{"compound": "Mg5MnO6", "space_group": "C2/m", "method": "r2SCAN+U", "density [g/cm³]": 3.92, "energy above competing phases [meV/atom]": 16}